Formula	Symmetry	Case	Functional	Result
Pb3SnSe3Te	Amm2, orthorhombic	-1% biaxial strain in the (001) plane	DFT-r2SCAN	energy relative to the unstrained cell 2.001 meV/atom; mean in-plane stress, positive in tension -0.971 GPa
Si3C4	C2/m, monoclinic	+1.5% shear strain between [100] and [010]	GFN1-xTB (tight binding)	mean electron mass 0.64 m_e